Computed values

With HSE06 on r2SCAN geometries, we obtain for an H on metal at an O vacancy holding one H (charge -1; with two electrons trapped on metals) in reduced-density amorphous InGaZnO4 (ρ = 5.24 g cm⁻³) (remark: such values missed their lab check, which had only other elements; a learned potential made the glass; some sites may ionize in a larger cell; some sites include a lasting rearrangement of the glass; most sites are probably less stable than at charge +1) a size of the quadrupole coupling C_Q of ²H (mean over the 6 sites where it's bonded to 1 In and 1 Zn) of 0.064 MHz.